Q: What does r2SCAN give for an O atom (bonded to 1 In, 1 Ga and 1 Zn; 2.59 Å from the defect) at interstitial H (charge -1; as a hydroxyl; nearest metals Ga at 2.4 Å, In at 2.5 Å, Zn at 2.6 Å, In at 2.6 Å and Ga at 3.5 Å) in a-InGaZnO4 cooled at a rate of 3 × 10¹² K/s (remark: such values missed their lab check; a learned potential made the glass; metals trap two of the electrons, and in HSE06 such forms are almost never as stable as charge +1; includes a lasting rearrangement of the glass)?
A: The quadrupole coupling C_Q of ¹⁷O is 5.55 MHz and the field-gradient asymmetry η is 0.17.